crystal & space group & theory & result \\
\hline
Pr2SiO4(CN2) & P-1 & DFT (r2SCAN) & mean Pr on-site force constant 199 N/m; mean Si on-site force constant 748 N/m; mean C on-site force constant 875 N/m; mean O on-site force constant 273 N/m; mean N on-site force constant 493 N/m \\
Bi3InTe6 & R3m & r²SCAN+rVV10 & mean Bi on-site force constant 75 N/m; mean In on-site force constant 70 N/m; mean Te on-site force constant 70 N/m \\